gas-phase dissociative ionization e⁻ + WO2Me → W(O)Me⁺ + O + 2 e⁻ | CCSD(T)//ωB97X-D3(BJ) (remark: not checked against measurements; some of this molecule's thresholds have a large triples correction) | thermochemical threshold energy at 0 K: 14.94 eV
dissociative electron ionisation of an isolated TiCl₃(OH) molecule giving neutral TiCl₂(OH), Cl⁺ and 2 outgoing electrons | B2GP-PLYP-D3(BJ)//ωB97X-D3(BJ) (remark: not checked against measurements) | thermochemical threshold energy at 0 K: 16.91 eV
dissociative electron attachment to gas-phase Nb(OH) giving Nb⁻ + OH | PBE0-D3(BJ)//ωB97X-D3(BJ) (remark: not checked against measurements; an atom's spin-orbit lowering may be too small) | thermochemical threshold energy at 0 K: 4.09 eV
gas-phase dissociative electron attachment e⁻ + AlCl(NHMe) → AlCl⁻ + NHMe | CCSD(T)//ωB97X-D3(BJ) (remark: not checked against measurements) | thermochemical threshold energy at 0 K: 2.04 eV
dissociative electron ionisation of an isolated BFCl molecule giving neutral BCl, F⁺ and 2 outgoing electrons | B2GP-PLYP-D3(BJ)//ωB97X-D3(BJ) (remark: not checked against measurements) | thermochemical threshold energy at 0 K: 22.84 eV
the gas-phase dissociative ionization e⁻ + IrOF3 → IrF3 + O⁺ + 2 e⁻ | PBE0-D3(BJ)//ωB97X-D3(BJ) (remark: not checked against measurements) | thermochemical threshold energy at 0 K: 17.69 eV
gas-phase dissociative ionization e⁻ + Ru(tBu-dad) → Ru + tBu-dad⁺ + 2 e⁻, tBu-dad: 1,4-di-tert-butyl-1,4-diazabutadiene | B2GP-PLYP-D3(BJ)//ωB97X-D3(BJ) (remark: not checked against measurements; a ground state's spin is unsure; an atom's spin-orbit lowering may be too small) | thermochemical threshold energy at 0 K: 10.89 eV
gas-phase dissociative electron attachment e⁻ + SiH2Et → SiH2 + C2H5⁻ | PBE0-D3(BJ)//ωB97X-D3(BJ) (remark: not checked against measurements) | thermochemical threshold energy at 0 K: 3.11 eV